## HfO2 [Pca21], N on O's site next to interstitial H, charge -1, spin 1/2, on the O site with 3 Hf at a mean 2.10 Å, about C1 symmetry, nucleus: Hf with 7 O at 2.06 to 2.26 Å, with the most spin
DD-PBE0 on HSE06 geometries results
remark: hardly checked against measurements for such a metal; this charge is never the stable one; the electron may be partly the host's own; the orbital term is left out, and may be large; the isotropic part lacks core polarization
isotropic ¹⁷⁷Hf hyperfine coupling a: -2.92 MHz
axial ¹⁷⁷Hf hyperfine coupling b (A∥ = a + 2b): 9.39 MHz

## tetragonal α-cristobalite SiO2(101), 2.4 OSiMe3 nm⁻² plus 2.4 OH nm⁻², reaction O-H* + InMe3 → O-InMe2* + CH4 (first ligand exchange), 1.63 nm² cell
HSE06-D3(BJ)//r²SCAN+rVV10 results
theoretical gap of the thin slab with its surface states (before the step): 6.71 eV
highest occupied level of the slab (before the step, relative to vacuum): -7.53 eV
lowest unoccupied level of the slab (before the step, relative to vacuum): -0.82 eV
theoretical gap of the thin slab with its surface states (at the transition state): 5.75 eV
theoretical gap of the thin slab with its surface states (after the step, with any gaseous product gone): 5.88 eV
highest occupied level of the slab (after the step, with any gaseous product gone, relative to vacuum): -6.78 eV

## MoOF4* → MoOF3* + F* on Mo(110) precovered with 10.7 F/nm², 1.12 nm² cell
harmonic transition-state theory on rev-vdW-DF2 results
remark: this method missed its lab check on clean surfaces' barriers; the layer has a lower arrangement that the search missed; the layer rearranges into a higher form than its reference, and a lower one may exist; may be too fast, as any rise to the separated fragments isn't counted
log10 of the reaction probability per collision from the gas (300 °C, if the layer doesn't block it): 0.0

## the product complex of the gas-phase abstraction Al(CH3CH(CH3)O)(CH3)2 + NH2 → Al(CH3CH(CH2)O)(CH3)2 + NH3, doublet
ωB97X-D3(BJ) results
C-H distance (bond that the reaction breaks): 2.47 Å
C-H Mayer bond order (bond that the reaction breaks): 0.08
N-H distance (bond that the reaction forms): 1.02 Å
N-H Mayer bond order (bond that the reaction forms): 0.94

## tetragonal zirconia, substitutional lithium impurity at the zirconium site (Li_Zr)
r²SCAN with HSE06 band edges results
remark: the host's gap may be too narrow; the carriers probably lie mostly on the host's atoms
transition level above valence band (+3/+2): 0.88 eV
transition level below conduction band (+3/+2): 4.83 eV
transition level above valence band (0/-1): 1.46 eV
transition level below conduction band (0/-1): 4.24 eV

## Zn/O co-doped AlN (4.17% Zn on metal sites, 4.17% O on anion sites) constrained to the flat-layered hexagonal geometry, stress-free, one quasi-random Al46Zn2N46O2 cell
DFT (LDA) results
remark: not checked against measurements
lattice constant a: 3.280 Å
lattice constant c: 4.120 Å

## β-Si3N4(0001) covered with NH2 (6.0 nm⁻²) and NH (6.0 nm⁻²), band of the symmetric N-H stretch of hydrogen-bonded NH2 bonded to Si (one mode per cell) at the reacting site after the step N-H* + Ru(EtCp)(dmpd) → N-Ru(EtCp)* + Hdmpd (dmpd = 2,4-dimethylpentadienyl), 1.5 nm² cell
rev-vdW-DF2 results
remark: such values missed their lab check in r2SCAN+rVV10; the product may have lower forms
harmonic wavenumber: 3306 cm-1

## oxygen interstitial near the heterointerface of an amorphous ZrO2 film on amorphous Al2O3, 0.2 Å into the amorphous Al2O3 from interface 2, bonded to 1 Al + 1 O + 2 Zr at charge 0, bonded to 1 Al + 2 Zr at charge -2
HISS results
remark: one site in one model; a metastable level in HSE06; not converged with the cell's size; the same calculation in HSE06 missed its lab check
transition level above valence band of amorphous ZrO2 (-1/-2): 2.19 eV

## polar orthorhombic (Pca21) ZrO2 with Sc on 12.5% of the cation sites and compensating vacancies on 3.12% of the O sites, (001) film at 0% biaxial strain, one quasi-random Zr28Sc4O62 cell, uniform polarization reversal with oxygen crossing the cation planes, through Pbcm
r²SCAN+rVV10 results
volume per cation site (at the transition state): 33.32 Å³
theoretical band gap (at the transition state): 3.58 eV

## aqueous Ge–N bond cleavage by HF and H3O⁺ in the GeF3-NH2 cluster model of an oxidized germanium nitride surface, 3 further explicit waters, etchant at 1 mol/L, its parts already together, associative path
LC-ωPBE-D3(BJ)/SMD//B3LYP-D4 results
remark: this method missed its lab check
Gibbs energy of the fourth transition state relative to the separated reactants (Ge-N breaks and H transfer, 25 °C): 17.5 kJ/mol
Gibbs energy of the product complex relative to the separated reactants (25 °C): -111.5 kJ/mol

## V_O near the a-HfO2/a-SiO2 interface, 5.5 Å into the amorphous HfO2 from interface 1
HISS results
remark: one site in one model; a lower structure may be missing; the same calculation in HSE06 missed its lab check
transition level above valence band of amorphous HfO2 (+2/+1): 4.26 eV

## an N dangling bond (backed by three Ga) with added F near the interface of Si3N4 on the polar faces of GaN, 1.0 Å into the GaN from interface 2, the N face, (000-1), of GaN against Si3N4
DFT-r2SCAN results
remark: one site in one model; the site was built around H, so may be tight; a lower structure may be missing; the passivant doesn't stay bonded at the defect; the defect moves or rebonds away from this site; its depth differs with its charge; not checked against measurements
passivation reaction energy (negative if exothermic) exchanging atoms with F2 molecules (Fermi level at mid-gap of GaN): -1.92 eV
passivation reaction energy (negative if exothermic) from HF, releasing 1/2 H2 (Fermi level at mid-gap of GaN): 0.89 eV

## HCl adsorbed on Ni-terminated δ-Ni2Si(100) (axes b < a < c) precovered with 11.5 H per nm², 1.05 nm² cell
RPBE//rev-vdW-DF2 results
remark: the same calculation in rev-vdW-DF2 missed its lab check on clean surfaces; an adsorbed state may be short-lived
adsorption energy (negative if bound): 0.13 eV
change in adsorption energy from the clean surface (positive if weaker): 0.25 eV

## freestanding anatase-phase (I41/amd) TiO2 nanosheet with (101) faces and 6 cation layers, 2×1 cell, bare, doped with 1 Zn for Ti and 1 O vacancy per 39 Å² cell, dopants in the middle layers
r²SCAN on r²SCAN+rVV10 geometries results
remark: not checked against measurements
solution energy (taking up wurtzite ZnO and giving off rutile TiO2): 1.787 eV per Zn
magnitude of the change on doping in the vacuum-level step: 0.08 eV

## a-InGaZnO (In:Ga:Zn = 2:3:1), O atom (of a hydroxyl; neighbours Ga at 1.88 Å (which has 4 O), In at 2.17 Å (5 O); H at 0.983 Å; 0.98 Å from the defect) at an O vacancy holding two H (charge +2; as one H on metal and a hydroxyl; the missing O was bonded to 1 In and 2 Ga; nearest metals Ga at 1.9 Å, In at 1.9 Å, Ga at 3.1 Å, Ga at 3.2 Å and Ga at 3.6 Å)
HSE06 ΔSCF on r²SCAN geometries results
remark: a learned potential made the glass; includes a lasting rearrangement of the glass; without the cell's charged background, about 0.2 eV higher per unit of positive charge
core-level O 1s binding-energy shift (relative to its element's mean in the defect-free film): 1.50 eV

## metathesis reaction SiH3I + BH3 → SiH4 + BH2I in the gas phase
transition-state theory with Eckart tunneling on ωB97M-V//ωB97X-D3(BJ) results
remark: not checked against measurements
log10 of the rate constant in cm³ molecule⁻¹ s⁻¹ (100 °C, high-pressure limit): -19.6
log10 of the rate constant in cm³ molecule⁻¹ s⁻¹ (200 °C, high-pressure limit): -18.1
log10 of the rate constant in cm³ molecule⁻¹ s⁻¹ (300 °C, high-pressure limit): -17.2
log10 of the rate constant in cm³ molecule⁻¹ s⁻¹ (400 °C, high-pressure limit): -16.5

## diffusion of the pair of substitutional B and a vacancy on Si sites along the (114)[1-10] symmetric tilt grain boundary in C11b MoSi2
DFT-PBEsol results
remark: not checked against measurements
segregation energy from the same defect in bulk MoSi2 (negative if bound): -3.40 eV

## the reaction Ru(C2H5)Cp(CO)2* → Ru(C2H5)Cp(CO)* + CO* on Ru(10-15) precovered with 1.8 (Cp) per nm², 1.69 nm² cell
harmonic transition-state theory on RPBE//rev-vdW-DF2 results
remark: may be too fast, as any rise to the separated fragments isn't counted
log10 of the forward rate constant in s⁻¹ (200 °C): 11.8
log10 of the forward rate constant in s⁻¹ (300 °C): 11.9
log10 of the forward rate constant in s⁻¹ (400 °C): 12.0
log10 of the reaction probability per collision from the gas (300 °C, if the layer doesn't block it): -2.5

## H-covered Si(001)-2×1, band of the bend of SiH bonded to two Si and Sn (the lower in wavenumber of 2 such; one mode per cell) at the reacting site after the step H* + H* → H2(g) (at neighbouring atoms of two dimers in one row (Si-H and Sn-H)), 2.4 nm² cell
DFT-PBEsol results
remark: not checked against measurements; the product may have lower forms; rough, from few k-points
infrared intensity (per cell, summed over both in-plane directions): 140 km/mol

## the reaction Rh(CH2CHCH2)3* → Rh(CH2CHCH2)2* + CH2CHCH2* on Rh(100)
rev-vdW-DF2 results
remark: this method puts whole depositions too far uphill; a bond is so stretched that an adsorbate may be little more than its pieces
reaction energy (each species adsorbed separately): -0.74 eV

## gaseous GaMe(iBu), name: isobutyl(methyl)gallium
binary-encounter-Bethe (BEB) theory on G0W0 levels//ωB97X-D3(BJ) results
remark: not checked against measurements
electron energy at the peak of the ionization cross section: 70 eV

## h-boron nitride, substitutional aluminum impurity at the boron site (Al_B), net spin 0 μB at charge 0 and 1 μB at charge -1
DFT-HSE06 results
remark: one charge is never the lowest (negative U); one vibration describes it poorly; from an extrapolated curve; such barriers missed their lab check, and real ones can be far lower
classical capture barrier from the configuration-coordinate curves (electron capture at charge 0): 0.25 eV
Marcus capture barrier (electron capture at charge 0): 0.23 eV
Marcus capture barrier (hole capture at charge -1): 2.21 eV

## gaseous PtI3, name: platinum triiodide
G0W0@ωB97X-D3(BJ)//ωB97X-D3(BJ) results
remark: not checked against measurements
binding energy of occupied level 19 (counted from the highest, with levels of like energy grouped): 13.5 eV
binding energy of occupied level 20 (counted from the highest, with levels of like energy grouped): 21.1 eV
binding energy of occupied level 21 (counted from the highest, with levels of like energy grouped): 21.5 eV
binding energy of occupied level 22 (counted from the highest, with levels of like energy grouped): 21.8 eV

## Li on W's site in amorphous W50Si20N30, mean over sites
DFT-r2SCAN results
remark: not checked against measurements; a learned potential made the glass; only 1 site gave a value; sites were chosen for an easy hop of the host's atom
activation energy of the vacancy hop relative to W's own (barrier difference less binding): -0.99 eV

## Cu(P(CH3)3)Cp adsorbed on Cu(111)
optB88-vdW//rev-vdW-DF2 results
remark: the same calculation in rev-vdW-DF2 missed its lab check on binding energies
harmonic free energy of adsorption at 10 Pa (200 °C): -0.56 eV
harmonic free energy of adsorption at 10 Pa (300 °C): -0.29 eV
harmonic free energy of adsorption at 10 Pa (400 °C): -0.03 eV

## a-InGaZnO (In:Ga:Zn = 1:4:1), Ga atom (neighbours O at 1.86, 1.88, 1.90, 2.05 and 2.10 Å; nearest metal Zn at 3.08 Å; 4.56 Å from the defect) at an O vacancy with one H 3.7 Å away (charge 0; as H on metal; the missing O was bonded to 3 Ga; the metals nearest to the vacant site are Ga at 1.5 Å, Zn at 2.1 Å, Ga at 2.6 Å, Ga at 3.1 Å and In at 4.0 Å)
DFT-r2SCAN results
remark: a learned potential made the glass; this form is never the stable one in HSE06
net s spin on the atom (in its PAW sphere): 0.001 electrons
net p spin on the atom (in its PAW sphere): 0.001 electrons
net d spin on the atom (in its PAW sphere): 0.001 electrons

## SiH2I2(ads) → SiHI2(ads) + H(ads) on Si-terminated Mo3Si(110), PF3-precovered at 3.7 nm⁻², 1.35 nm² cell
harmonic transition-state theory on RPBE//rev-vdW-DF2 results
remark: the layer rearranges into a higher form than its reference, and a lower one may exist; the saddle is mainly another motion than the bond's breaking
log10 of the reaction probability per collision from the gas (300 °C, if the layer doesn't block it): -14.5

## 4H-SiC [P63mc], Al on Si's site next to Mg on Si's site, 4H polytype, charge -1, spin 1, on the hexagonal site of Si and the quasi-cubic site of Si, about Cs symmetry
r²SCAN on HSE06 geometries results
net spin on all the Al atoms: 0.01 electrons
net spin on all the C atoms: 1.84 electrons
net spin on all the Mg atoms: 0.11 electrons
net spin on all the Si atoms: 0.04 electrons

## Al2SiO5-on-GaN heterostructure with (0001) substrate orientation, N atom (bonded to 1 Ge at 1.90 Å and 3 Ga at 1.98 to 2.00 Å; bonded to the added Ge; 1.5 Å into the GaN from the interface at the Ga face (0001) of GaN) at a Ga dangling bond (backed by three N) with Ge in place of the Ga (charge +1; spin moment 1 μB; 0.9 Å into the GaN from the interface at the Ga face (0001) of GaN) in a stack
HSE06 ΔSCF results
remark: atoms' shifts narrowly missed their lab check; one small model of the interface; the mean of any spin-split line
core-level N 1s binding-energy shift (relative to the mean line inside the GaN without the defect): 0.92 eV

## Mg1 Se4 Zn3 [P-43m, No. 215], substitutional phosphorus impurity at the zinc site (P_Zn), an ordered alloy, with the pure elements as reservoirs
r²SCAN with HSE06 band edges results
remark: not checked against measurements
formation energy with Fermi level in mid gap: 3.56 eV
most stable charge with Fermi level in mid gap: 1 e

## first transition state in the wet etching of TiO2 by F⁻(aq), modeled as Ti-O bond breaking in the Ti(OH)3-OTi(OH)3 cluster, 4 further explicit waters, etchant at 1 mol/L, a path on which the metal first binds the new group; at this point: Ti-F forms
ωB97M-V/SMD//B3LYP-D4 results
Ti-O Wiberg bond order (bond to the leaving group): 1.07
intrinsic atomic orbital charge on the central Ti: 1.48 e
intrinsic atomic orbital charge on the leaving O: -0.76 e
Ti-F Wiberg bond order (forming bond): 0.08

## cubic zinc telluride, hydrogen–vacancy complex (H_i–V_Zn), in its lowest form at each charge
DFT-r2SCAN results
remark: not checked against measurements
relaxation volume (charge 0): -6.7 Å³
slope of the formation energy with tensile biaxial strain in the (001) plane (charge 0, minimum over orientations): -1 meV/%
slope of the formation energy with tensile biaxial strain in the (001) plane (charge 0, maximum over orientations): 29 meV/%
slope of the formation energy with tensile strain under uniaxial stress along [110] (charge 0, minimum over orientations): -11 meV/%
slope of the formation energy with tensile strain under uniaxial stress along [110] (charge 0, maximum over orientations): 27 meV/%